First-principles data

Formula, Symmetry, System, Method, Remark, Result
a shorted capacitor of wurtzite Al0.67Sc0.33N (0001) between Mo(110) electrodes, -, "8 cation planes thick, ordered alloy with zigzag chains of the rarer cation, at -1% biaxial strain, bcc Mo strained to fit the film, abrupt single-domain model", LDA on r²SCAN+rVV10 geometries, the same calculation in HSE06 missed its lab check; the electrode is strained by up to 5.3%, electron Schottky barrier height with polarization pointing away from the interface 0.76 eV; electron SBH at the interface on the head side of the polarization vector 0.65 eV; hole Schottky barrier height with polarization pointing away from the interface 2.02 eV; Schottky barrier for holes Φ_Bp (P toward the contact) 2.13 eV
cubic Y2O3, Ia-3, "N on O's site next to N on O's site, charge -1, spin 1/2, about C2 symmetry, nucleus: Y with 5 O at 2.24 to 2.37 Å and 1 N at 2.28 Å, 2.28 Å from the atom with the most spin, mean of 2 alike", r²SCAN on HSE06 geometries, this charge is never the stable one, Voronoi atomic spin population ρ -0.003 electrons
InN (P63mc) with Se on 6.25% of the N sites (2.0×10²¹ cm⁻³), -, "periodic array of neutral dopants, at the undoped r2SCAN lattice, no spin-orbit coupling", HSE06 on r²SCAN geometries, this method missed its lab check, Fermi energy referenced to the VBM 2.644 eV; absorption-edge blueshift 2.263 eV; optical effective mass of the conduction electrons 0.517 m_e; unscreened plasma frequency 2.31 eV
dysprosia, #206, interstitial K atom (K_i), DD-RSH-CAM, -, "shortest K–O bond length, q = +1 2.44 Å; shortest K–O bond length, q = 0 2.41 Å"
copper(I) oxide, #224, "Mg–Na complex (Mg_Cu–Na_Cu), charge +1, atom: Mg with 4 O at 1.96 to 2.07 Å, part of the defect", DFT-r2SCAN, -, ground-state Bader charge of Mg 1.68 e
"SiH3Cl* dissociation to SiH2Cl* + H* over Si-precovered, Si-terminated NbSi2(10-12) (13.7 adatoms/nm²)", -, 1.53 nm² surface supercell, rev-vdW-DF2, the layer has a lower arrangement that the search missed, "r(Si···H) of the scissile bond in the transition structure 1.65 Å; rigid-slab imaginary frequency at the first-order saddle point, given as a positive number 104 cm^-1; net Bader charge on the adsorbate in the activated complex -0.30 e; ZPE correction to E_a,fwd -0.07 eV"
polar Pca2_1 ZrO2(001) slab between the (110) faces of two molybdenum electrodes shorted together, -, "8 cation planes thick, bcc Mo strained to fit the film, abrupt single-domain model, polarization counted from cubic fluorite, with 1/2 O removed and 1/2 F added for each outermost cation at its top interface, polarized away from the top interface", r²SCAN+rVV10, not checked against measurements, "polarisation perpendicular to the film for its central atomic structure at E = 0, relative to Fm-3m fluorite 53.7 μC/cm²; electric displacement field at the center of the film 53.8 μC/cm²; out-of-plane strain ε_33 at the film's midplane (reference: bulk at the same in-plane lattice) -0.1 %; mean cation–anion relative polar displacement along the plane normal in the bulk 0.29 Å"
Mo(110) (clean), -, "band of the antisymmetric Mo-C stretch of C bonded to three Mo, O and W (the 2nd highest in wavenumber of 3 such; one mode per cell) at the reacting site after the step W(CO)6 → W(CO)5* + CO*, 1.1 nm² supercell", DFT-PBEsol, not checked against measurements; the product may have lower forms, infrared band strength per cell for out-of-plane polarisation 0.3 km/mol
"Fe_5/TiO2(110) (rutile, clean surface)", -, "lowest-energy structure found, unreacted with the surface", DFT-PBEsol, the same calculation in r2SCAN+rVV10 missed its lab check; depends on the slab's thickness, "cluster binding energy per atom vs. separated adatoms on the surface (positive = bound) 0.55 eV; E_detach (one atom to an isolated adatom) 0.70 eV; formation energy per atom with respect to bulk metal 1.74 eV; energy released per atom on forming the adsorbed cluster from free gas-phase atoms (positive if exothermic) 3.91 eV; fragmentation energy, N → 3 + 2 atoms, both fragments adsorbed 1.67 eV"
gas-phase silylation Sc(Me-amd)Cp2 + Si2H6 → Sc(SiH3)Cp2 + SiH3N(C(CH3)(NCH3))(CH3), -, "Me-amd: N,N'-dimethylacetamidinate", transition-state theory with Eckart tunneling on ωB97M-V//ωB97X-D3(BJ), "not checked against measurements; part of the path wasn't followed, so the barrier may be higher", log10 of the reaction efficiency k/k_coll at 100 °C in the high-pressure limit -20.8; log10 of the reaction efficiency k/k_coll at 200 °C in the high-pressure limit -18.0; log10 of the reaction efficiency k/k_coll at 300 °C in the high-pressure limit -16.2; log10 of the reaction efficiency k/k_coll at 400 °C in the high-pressure limit -15.0
gas-phase ion-pair formation e⁻ + Ni(OH)(dmamp) → Ni(OH)⁻ + dmamp⁺ (rearranged) + e⁻, -, dmamp: 1-dimethylamino-2-methyl-2-propoxo, r²SCAN-D4//ωB97X-D3(BJ), not checked against measurements; a ground state's spin is unsure, thermodynamic threshold (T = 0 K) 8.31 eV
Cu interstitial within a freestanding 1T-PtSe2 monolayer, -, -, DFT-HSE06, the same atoms are lower as another defect; such values missed their lab check, "(0/−1) defect level above the top of the valence band 1.08 eV; (0/−1) defect level below the bottom of the conduction band 0.89 eV; Fermi-level position of the 0/-1 charge-state transition, with the vacuum level as zero -5.05 eV"
a-GaZnO (Ga:Zn = 5:1), -, "Ga atom (bonded to 5 O; 2.55 Å from the defect) at interstitial H (charge -1; as a hydroxyl; nearest metals Ga at 2.4 Å, Ga at 2.5 Å, Ga at 2.5 Å, Ga at 2.7 Å and Ga at 2.9 Å)", HSE06 on r²SCAN geometries, such values missed their lab check; a learned potential made the glass; metals trap two of the electrons; includes a lasting rearrangement of the glass, ⁷¹Ga quadrupole coupling C_Q (eQV_zz/h) 21.3 MHz
H interstitial near the Si(001) interface with Al2O3, -, "0.0 Å into the amorphous Al2O3 from interface 2, the lower (001) face of Si against Al2O3, bonded to 1 Si at charge +1, bonded to 1 Si at charge -1", TASK, one site in one model; its rebonding leaves an atom further out short of a bond; the same calculation in HSE06 missed its lab check, U_eff = E(q+1) + E(q−1) − 2E(q) at q = 0 -1.77 eV
SiO2(101) surface (α-cristobalite) bearing 4.9 OH/nm² as single silanols, -, "reaction O-Y(MeCp)2* + O3 → O-Y(MeCp)(MeCpO3)* (oxidant's insertion; following O-H* + Y(MeCp)3 → O-Y(MeCp)2* + MeCpH; the grafted Y is bonded to one O and one OH of the surface), surface cell area 1.63 nm²", rev-vdW-DF2//r²SCAN+rVV10, not checked against measurements; one determinant describes ozone poorly, transition state energy with respect to the isolated reactants -0.58 eV; reverse barrier 0.45 eV
a Si dangling bond (backed by two Si and one Ge) with added Cl near the interface of SiO2 on Si0.5Ge0.5(001) strained to Si, -, 0.8 Å into the Si0.5Ge0.5 from interface 2, DFT-HSE06, one site in one model, "total spin moment in charge state 0 0.00 Bohr magnetons; shortest bond length of the Cl atom, to Si, charge state 0 2.057 Å; intrinsic atomic orbital (IAO) partial charge of Cl in charge state 0 -0.24 e"
protolytic elimination of CH4 from Nb(CH3)3Cl2 + N2H4 to form Nb(NH2NH)(CH3)2Cl2 in the gas phase, -, -, transition-state theory with Eckart tunneling on PBE0-D3(BJ)//ωB97X-D3(BJ), the same calculation in ωB97M-V missed its lab check on rates, log10 of the high-pressure-limit rate constant (cm³ molecule⁻¹ s⁻¹) at 100 °C -17.0; log10 of the high-pressure-limit rate constant (cm³ molecule⁻¹ s⁻¹) at 200 °C -16.7; log10 of the high-pressure-limit rate constant (cm³ molecule⁻¹ s⁻¹) at 300 °C -16.5; log10 of the high-pressure-limit rate constant (cm³ molecule⁻¹ s⁻¹) at 400 °C -16.3
amorphous Ga-Zn oxide (Ga:Zn = 1:5), -, "Ga atom (bonded to 4 O; 3.12 Å from the defect) at interstitial H (charge -1; as a hydroxyl; nearest metals Zn at 2.4 Å, Zn at 2.4 Å, Zn at 2.5 Å, Ga at 2.6 Å and Zn at 2.8 Å)", LAK on r²SCAN geometries, "such values missed their lab check; a learned potential made the glass; metals trap two of the electrons, and in HSE06 such forms are almost never as stable as charge +1", ⁷¹Ga quadrupole coupling C_Q (eQV_zz/h) -12.0 MHz
4H-SiC(000-1) with a monolayer of H (one on each outermost C atom), -, "etch step (*Si)2CH2 + H(g) → (*Si)CH3 + *Si• (H• breaking the C-Si back bond, from the C side; once the site has reacted with 1 H2), 0.98 nm² supercell", HSE06-D3(BJ)//r²SCAN+rVV10, "this method missed its lab check on barriers; a lower path may exist; for an etchant aimed at that atom, though a free one may go elsewhere; on the hexagonally stacked one of this polytype's two terraces; semilocal DFT tends to lower or remove radicals' barriers", "ΔE‡ relative to the adsorbed reactants 0.41 eV; barrier height relative to the separated reactants 0.38 eV; reverse barrier 1.88 eV; overall reaction barrier, taken as the greatest climb from any state to one after it 0.41 eV"
Co(iPr-amd)2 adsorbed on Si-terminated CoSi2(111) precovered with 0.7 iPr-amd per nm², -, "1.49 nm² cell, iPr-amd: N,N'-diisopropylacetamidinate", optB88-vdW//rev-vdW-DF2, the same calculation in rev-vdW-DF2 missed its lab check on clean surfaces; it binds differently on the clean surface, ΔE_ads relative to the clean surface (positive = weaker adsorption) 0.90 eV
the reactant complex of the gas-phase protolysis Ti(N(CH3)2)3Cp + HCOOH → Ti(N(CH3)2)3(HCOO) + CpH, -, singlet, ωB97M-V//ωB97X-D3(BJ), not checked against measurements, ΔH(298 K) relative to separated reactants -48.5 kJ/mol
gas-phase ion-pair formation e⁻ + GeMe3(NHMe) → GeMe2(NHMe)⁺ + CH3⁻ + e⁻, -, -, CCSD(T)//ωB97X-D3(BJ), not checked against measurements, thermodynamic threshold (T = 0 K) 9.06 eV
Ag in place of one Ru atom 2.1 Å below the Al/Ru-terminated RuAl(110) surface, -, -, rev-vdW-DF2, -, height of Ag relative to the top atomic plane of the clean surface -2.10 Å; deviation of the silver atom from the regular lattice position 0.01 Å; distance from the silver atom to its nearest aluminum neighbor 2.66 Å; distance from the silver atom to its nearest ruthenium neighbor 2.91 Å; Bader charge on Ag -0.91 e; largest atomic displacement in the host lattice 0.17 Å
F_O defect in a-In-Ga-Zn-O with a cation ratio of In:Ga:Zn = 3:1:2, -, "oxygen position formerly bound to four indium atoms at 2.08, 2.16, 2.20 and 2.28 Å, Fermi level at the bottom of the conduction band, relative to half a molecule each of F2 and O2", DFT-HSE06, a learned potential made the glass; not checked against measurements; one site in one model, formation energy in charge state +1 -0.74 eV
gaseous SiH3(NSi2H6), -, name: trisilylamine (TSA), G0W0@ωB97X-D3(BJ)//ωB97X-D3(BJ), not checked against measurements, "E_B of occupied level 9 (numbered from the HOMO, degenerate levels grouped) 26.2 eV"
Ta_i in amorphous Al2O3, -, E_F at midgap, r²SCAN+rVV10 on r²SCAN geometries, not checked against measurements; a learned potential made the glass; a higher charge may be more stable, preferred charge state 3 e
"a-InGaZnO4 (low density, 5.24 g/cc)", -, "O vacancy holding one H (charge 0; as H on metal; the missing O was bonded to 1 In and 2 Zn; nearest metals Zn at 1.6 Å, Zn at 2.0 Å, In at 2.1 Å, Zn at 3.8 Å and In at 4.0 Å)", LAK on r²SCAN geometries, not checked against measurements; a learned potential made the glass; it may ionize in a larger cell; this form is never the stable one in HSE06, "square root of the second central moment of the full EPR spectrum due to In, Ga and H hyperfine interactions 703.5 mT; standard deviation of the full EPR spectrum due to In, Ga and H hyperfine splittings excluding the largest-contributing nucleus 28.1 mT; PR_spin (fraction of cell, ≈170 atoms) 0.031"
sulfur on the oxygen site near the a-HfO2/1L-MoS2 interface, -, "z = 6.0 Å into a-HfO2 (z = 0 at interface 1), bonding neighbors: 3 Hf", r²SCAN+rVV10, one site in one model; the same calculation in HSE06 missed its lab check, "trap energy above the valence band of 1L MoS2, +2/0 transition 0.65 eV"
the reaction SiHCl3* → SiCl3* + H* on Si-terminated tetragonal WSi2(112) precovered with 14.5 Si per nm², -, 1.24 nm² cell, RPBE//rev-vdW-DF2, the search may have missed a lower arrangement of the layer, "transition-state energy relative to the gas-phase reactant 0.83 eV; ΔE_a,app (covered − clean), with gas-phase reference states -0.04 eV"
Bi/Al(111) (single adatom), -, -, RPBE, the same calculation in r2SCAN+rVV10 missed its lab check on barriers, minimum activation energy for surface diffusion by hopping 0.180 eV
gas-phase silyl group transfer between Ta(CH3O)5 and Si2H6 producing Ta(CH3O)4(SiH3) and SiH3OCH3, -, -, ωB97X-D3(BJ), -, d(Ta-O) for the reacting bond of reactant 1 1.92 Å; first-reactant Mayer bond order for the Ta–O bond that undergoes reaction 1.05; Hirshfeld stockholder charge of the first reactant's tantalum atom 0.87 e; reactive silicon–silicon bond length in the second reactant 2.33 Å; Mayer bond order (MBO) of the second reactant's reacting Si–Si bond 0.95; partial atomic charge (Hirshfeld) on the reacting silicon of the second reactant 0.2 e
a-InZnO (In:Zn = 1:5), -, "Zn atom (bonded to 5 O; 3.33 Å from the defect) at two interstitial H from a split H2 (charge 0; as one H on metal and a hydroxyl; the metals nearest to either H are Zn at 1.7 Å, Zn at 1.7 Å, Zn at 2.3 Å, Zn at 2.4 Å and Zn at 2.6 Å)", LAK on r²SCAN geometries, such values missed their lab check; a learned potential made the glass, C_Q(⁶⁷Zn) 26.3 MHz